Relaxed structures from a DFT study of the reaction La* + NbCl5(g) → [1 Nb in La's place, with 2 Cl adsorbed]* + LaCl3(g) at a top La atom (originally bonded to 6 O) on bare hexagonal La2O3(0001)

They can include metastable forms and reference structures, such as a clean host or a free molecule. Learned potentials proposed many of the starting structures, and made any amorphous part.

A slab (Cl2La35NbO54), relaxed in r2SCAN+rVV10 with the first 45 atoms held:
92
Lattice="11.7859 0 0 -5.893 10.2069 0 0 0 30" pbc="T T F"
O 1.963 1.134 6
O 5.891 1.134 6
O 9.82 1.134 6
O -0.001 4.536 6
O 3.927 4.536 6
O 7.856 4.536 6
O -1.966 7.938 6
O 1.963 7.938 6
O 5.891 7.938 6
La -0.001 2.267 6.603
La 3.928 2.267 6.603
La 7.856 2.267 6.603
La -1.965 5.67 6.603
La 1.963 5.67 6.603
La 5.892 5.67 6.603
La -3.93 9.072 6.603
La -0.001 9.072 6.603
La 3.928 9.072 6.603
O 3.926 0 8.106
O 7.855 0 8.106
O 11.784 0 8.106
O 1.962 3.402 8.106
O 5.891 3.402 8.106
O 9.819 3.402 8.106
O -0.002 6.805 8.106
O 3.926 6.805 8.106
O 7.855 6.805 8.106
La 1.96 1.131 9.585
La 5.888 1.131 9.585
La 9.817 1.131 9.585
La -0.005 4.533 9.585
La 3.924 4.533 9.585
La 7.853 4.533 9.585
La -1.969 7.936 9.585
La 1.96 7.936 9.585
La 5.888 7.936 9.585
O -0.004 2.265 10.241
O 3.924 2.265 10.241
O 7.853 2.265 10.241
O -1.968 5.668 10.241
O 1.96 5.668 10.241
O 5.889 5.668 10.241
O -3.933 9.07 10.241
O -0.004 9.07 10.241
O 3.924 9.07 10.241
O -0.013 4.537 11.987
O 7.89 4.51 11.956
O -2.045 7.95 11.991
O 1.985 7.854 11.997
O 5.969 8.006 12
O 5.928 1.145 12.139
O 9.738 1.137 12.074
O 3.859 4.522 12.136
O 2.007 1.111 12.265
La 3.956 9.02 12.649
La -0.042 2.298 12.726
La 7.842 2.37 12.696
La 1.883 5.649 12.739
La -1.968 5.68 12.689
La 5.931 5.69 12.652
La -0.015 8.959 12.669
La 3.99 2.297 12.796
La -3.916 9.037 12.79
O 6.022 3.733 14.076
O -0.338 6.844 14.116
O -1.882 3.421 14.214
O 7.826 6.622 14.208
O 4.322 6.914 14.176
O 1.606 3.519 14.257
O 1.975 9.513 14.349
O 5.466 10.191 14.276
O -1.432 9.863 14.365
O 3.983 2.32 15.401
La 4.003 4.692 15.586
O 2.013 6.278 15.571
O -3.993 9.143 15.603
La 9.845 1.113 15.677
La 7.828 4.544 15.652
La 5.86 7.879 15.672
Nb 2.043 8.164 15.714
La 5.785 0.924 15.823
La -0.012 4.542 15.777
La -1.914 7.893 15.753
La 1.94 1.308 15.9
O 7.759 2.111 15.894
O -0.146 2.221 16.381
O -1.99 5.64 16.369
O 5.887 5.657 16.427
O 3.587 8.825 16.53
O 0.517 8.711 16.571
Cl 2.235 3.826 17.712
Cl 3.867 0.069 17.833

A slab (Cl2La35NbO54), relaxed in r2SCAN+rVV10 with the first 45 atoms held:
92
Lattice="11.7859 0 0 -5.893 10.2069 0 0 0 30" pbc="T T F"
O 1.963 1.134 6
O 5.891 1.134 6
O 9.82 1.134 6
O -0.001 4.536 6
O 3.927 4.536 6
O 7.856 4.536 6
O -1.966 7.938 6
O 1.963 7.938 6
O 5.891 7.938 6
La -0.001 2.267 6.603
La 3.928 2.267 6.603
La 7.856 2.267 6.603
La -1.965 5.67 6.603
La 1.963 5.67 6.603
La 5.892 5.67 6.603
La -3.93 9.072 6.603
La -0.001 9.072 6.603
La 3.928 9.072 6.603
O 3.926 0 8.106
O 7.855 0 8.106
O 11.784 0 8.106
O 1.962 3.402 8.106
O 5.891 3.402 8.106
O 9.819 3.402 8.106
O -0.002 6.805 8.106
O 3.926 6.805 8.106
O 7.855 6.805 8.106
La 1.96 1.131 9.585
La 5.888 1.131 9.585
La 9.817 1.131 9.585
La -0.005 4.533 9.585
La 3.924 4.533 9.585
La 7.853 4.533 9.585
La -1.969 7.936 9.585
La 1.96 7.936 9.585
La 5.888 7.936 9.585
O -0.004 2.265 10.241
O 3.924 2.265 10.241
O 7.853 2.265 10.241
O -1.968 5.668 10.241
O 1.96 5.668 10.241
O 5.889 5.668 10.241
O -3.933 9.07 10.241
O -0.004 9.07 10.241
O 3.924 9.07 10.241
O 2.001 7.989 11.858
O 3.909 4.504 12.037
O 7.843 4.561 11.964
O -1.946 7.899 12.049
O 5.893 7.927 11.987
O 5.798 1.114 12.082
O 9.869 1.099 12.128
O -0.018 4.532 12.084
O 1.957 1.169 12.416
La 7.824 2.305 12.656
La -2.027 5.621 12.73
La 2.003 5.734 12.702
La 5.885 5.655 12.681
La -3.949 8.994 12.73
La 3.938 9.003 12.722
La 0.023 9.061 12.68
La -0.07 2.323 12.8
La 3.969 2.333 12.798
O 7.729 0.389 14.249
O 9.44 3.334 14.244
O 6.093 3.498 14.187
O 4.218 6.57 14.215
O 1.458 7.693 14.252
O 5.854 9.788 14.259
O 1.881 4.011 14.385
O 7.768 6.828 14.37
O -1.824 9.725 14.405
O -0.929 6.181 14.779
O 3.942 2.19 15.405
La 9.58 1.155 15.61
O -0.11 2.179 15.565
La 1.901 1.003 15.666
La 5.941 1.049 15.665
La 7.699 4.42 15.723
La 5.853 7.825 15.739
La 3.869 4.598 15.773
La -2.043 7.916 15.839
La 0.152 4.499 15.912
Nb 1.857 7.952 15.986
O 3.496 8.901 16.202
O 7.743 2.22 16.511
O 5.838 5.57 16.467
O -4.006 9.073 16.457
O 1.969 6.192 16.585
O 0.313 8.887 16.561
Cl -2.099 5.476 17.701
Cl 2.082 3.106 17.789

A slab (Cl2La35NbO54), relaxed in r2SCAN+rVV10 with the first 45 atoms held:
92
Lattice="11.7859 0 0 -5.893 10.2069 0 0 0 30" pbc="T T F"
O 1.963 1.134 6
O 5.891 1.134 6
O 9.82 1.134 6
O -0.001 4.536 6
O 3.927 4.536 6
O 7.856 4.536 6
O -1.966 7.938 6
O 1.963 7.938 6
O 5.891 7.938 6
La -0.001 2.267 6.603
La 3.928 2.267 6.603
La 7.856 2.267 6.603
La -1.965 5.67 6.603
La 1.963 5.67 6.603
La 5.892 5.67 6.603
La -3.93 9.072 6.603
La -0.001 9.072 6.603
La 3.928 9.072 6.603
O 3.926 0 8.106
O 7.855 0 8.106
O 11.784 0 8.106
O 1.962 3.402 8.106
O 5.891 3.402 8.106
O 9.819 3.402 8.106
O -0.002 6.805 8.106
O 3.926 6.805 8.106
O 7.855 6.805 8.106
La 1.96 1.131 9.585
La 5.888 1.131 9.585
La 9.817 1.131 9.585
La -0.005 4.533 9.585
La 3.924 4.533 9.585
La 7.853 4.533 9.585
La -1.969 7.936 9.585
La 1.96 7.936 9.585
La 5.888 7.936 9.585
O -0.004 2.265 10.241
O 3.924 2.265 10.241
O 7.853 2.265 10.241
O -1.968 5.668 10.241
O 1.96 5.668 10.241
O 5.889 5.668 10.241
O -3.933 9.07 10.241
O -0.004 9.07 10.241
O 3.924 9.07 10.241
O 9.83 1.113 12.025
O 5.822 1.158 12.031
O 3.915 4.463 12.031
O 7.904 4.563 11.98
O 2.012 7.966 11.957
O 5.878 7.955 12.023
O -0.057 4.567 12.074
O -1.965 7.873 12.074
O 1.979 1.143 12.229
La -0.053 2.284 12.745
La 7.834 2.279 12.662
La -2.026 5.634 12.72
La 5.891 5.645 12.662
La 2.001 5.692 12.674
La -3.944 9.019 12.745
La 0.036 9.093 12.675
La 3.935 9.076 12.679
La 3.956 2.283 12.772
O 9.695 3.204 14.144
O 7.622 6.793 14.145
O 7.643 0.181 14.161
O 6.167 3.561 14.152
O 3.974 6.53 14.163
O 5.746 10.114 14.178
O 0.684 7.198 14.278
O 1.703 3.853 14.371
O -1.705 9.754 14.371
O 3.937 2.272 15.309
La 9.703 1.127 15.579
La 7.826 4.519 15.636
La 5.828 7.84 15.58
La 5.962 1.081 15.728
La 3.917 4.621 15.727
Nb 1.831 7.859 15.677
O -1.815 5.755 15.815
O 3.496 8.823 15.827
La 0.15 4.456 15.94
La -1.957 8.107 15.941
La 1.972 1.136 15.964
O -0.127 2.167 16.197
O -4.077 9.01 16.202
O 7.839 2.277 16.377
O 5.891 5.65 16.377
O 2.01 6.229 16.506
O 0.509 8.831 16.505
Cl 4.09 0.22 17.86
Cl 2.236 3.429 17.859

A slab (Cl2La35NbO54), relaxed in r2SCAN+rVV10 with the first 45 atoms held:
92
Lattice="11.7859 0 0 -5.893 10.2069 0 0 0 30" pbc="T T F"
O 1.963 1.134 6
O 5.891 1.134 6
O 9.82 1.134 6
O -0.001 4.536 6
O 3.927 4.536 6
O 7.856 4.536 6
O -1.966 7.938 6
O 1.963 7.938 6
O 5.891 7.938 6
La -0.001 2.267 6.603
La 3.928 2.267 6.603
La 7.856 2.267 6.603
La -1.965 5.67 6.603
La 1.963 5.67 6.603
La 5.892 5.67 6.603
La -3.93 9.072 6.603
La -0.001 9.072 6.603
La 3.928 9.072 6.603
O 3.926 0 8.106
O 7.855 0 8.106
O 11.784 0 8.106
O 1.962 3.402 8.106
O 5.891 3.402 8.106
O 9.819 3.402 8.106
O -0.002 6.805 8.106
O 3.926 6.805 8.106
O 7.855 6.805 8.106
La 1.96 1.131 9.585
La 5.888 1.131 9.585
La 9.817 1.131 9.585
La -0.005 4.533 9.585
La 3.924 4.533 9.585
La 7.853 4.533 9.585
La -1.969 7.936 9.585
La 1.96 7.936 9.585
La 5.888 7.936 9.585
O -0.004 2.265 10.241
O 3.924 2.265 10.241
O 7.853 2.265 10.241
O -1.968 5.668 10.241
O 1.96 5.668 10.241
O 5.889 5.668 10.241
O -3.933 9.07 10.241
O -0.004 9.07 10.241
O 3.924 9.07 10.241
O 1.949 7.861 11.933
O 3.913 4.532 12.003
O 7.829 4.51 11.994
O -2.019 8.014 12.044
O 5.929 7.968 12.04
O 5.939 1.141 12.059
O 9.8 1.146 12.077
O 0.055 4.526 12.051
O 1.919 1.111 12.349
La 3.972 2.301 12.736
La 7.868 2.329 12.716
La -2.001 5.686 12.655
La 2.002 5.666 12.698
La 5.893 5.679 12.692
La -0.001 9.038 12.677
La 3.909 9 12.71
La -0.089 2.319 12.766
La -3.95 9.011 12.779
O -1.859 3.772 14.165
O 7.884 6.54 14.182
O 4.225 6.799 14.171
O -0.352 6.854 14.209
O 2.126 3.54 14.269
O 5.66 3.532 14.289
O 1.918 9.09 14.303
O 4.457 0.072 14.401
O 5.287 10.084 14.454
O 7.926 1.76 15.026
O -3.881 9.106 15.354
La -0.115 4.697 15.613
La 1.95 1.259 15.728
La 3.988 4.605 15.695
La 7.881 4.584 15.687
La -1.898 7.905 15.657
La 5.816 7.937 15.75
La 5.851 1.197 15.867
Nb 1.878 8.093 15.865
La 9.898 1.035 16.038
O -0.023 2.426 16.002
O 1.913 6.182 15.953
O 3.871 2.324 16.427
O -2.014 5.734 16.438
O 5.948 5.704 16.371
O 0.322 8.849 16.593
O 3.418 8.78 16.618
Cl -5.575 10.04 17.838
Cl 7.843 2.529 17.911
